{"formula": "CaCu3Al2", "sg": "P6/mmm", "case": "(20-21) surface", "xc": "r²SCAN", "work function [eV]": 3.51}